Simulation summary

Crystal & Symmetry & System & Theory & Substitution energy [eV] \\
\hline
hafnium indium carbide & R3m & zirconium substituting for hafnium (site 1 of 2), 1/14 substitution & r2SCAN meta-GGA & -0.02 \\
ordered MoReS2.5Te1.5 & Pm & chlorine substituting for sulfur (site 4 of 5), 1/10 substitution & rVV10 & 0.70 \\
AsNi2 & Fm-3m & platinum substituting for nickel, 1/16 substitution & DFT (PBEsol) & 0.36 \\
As2Pd4Sc & P4_2/mnm & lead substituting for arsenic, 1/8 substitution & DFT (PBEsol) & 1.24 \\